Calculations on Co3NiSi8 (Cmmm, no. 65) (uniaxial [010] strain of +1%) with GGA-PBEsol yield a density of states N(E) averaged over approximately EF ± 0.4 eV of 0.259 states/eV per atom, a strain-induced change in total energy of 0.493 meV atom⁻¹ and a σ (uniaxial, tension positive) of 1.371 GPa.